First-principles data

compound & system & theory & Ni vacancy formation energy with RPA correction [eV] \\
\hline
rock-salt nickelous oxide & neutral Ni-site vacancy & r2SCAN+U with the RPA's correction & 3.31 \\